r²SCAN predicts that HfPt5Si (P4/mmm) has a resistivity times mean free path along worst axis of 44.1 ×10⁻¹⁶ Ω m². r²SCAN predicts that ordered Hf0.5Zr0.5Ag3 (Pmm2) has a resistivity times mean free path along worst axis of 20.4 ×10⁻¹⁶ Ω m².